Calculated properties

Task: estimate the r2SCAN result for one carbon atom captured by a single vacancy in Nb in Im-3m (C at a site neighboring 6 Nb).
Answer: minimum C-Nb distance 2.10 Å, C distance to the closest unrelaxed Nb site (occupied sites only) 1.55 Å and off-centre distance of C from the nearest Nb vacancy site 3.9 Å